DFT results

Cu2GeMgTe4 [I-42m], Cu antisite on the Mg site
functional: DD-RSH-CAM
(0/-) charge transition level above the VBM: 0.05 eV
(0/-) charge transition level below the CBM: 1.05 eV

IrAl3 [P63/mmc], (10-11) surface, ending in Al over 2 Al
functional: r²SCAN
out-of-plane displacement of outer aluminum atoms (positive away from the slab centre): -0.14 Å